Computed values

| formula | case | method | shortest Ru-F distance (center to ligand) [Å] | longest Ru-F distance (center to ligand) [Å] | smallest F-Ru-F angle [degrees] | largest F-Ru-F angle [degrees] |
|---|---|---|---|---|---|---|
| gaseous RuF6 | name: ruthenium hexafluoride | ωB97X-D3(BJ) | 1.794 | 1.826 | 90 | 180 |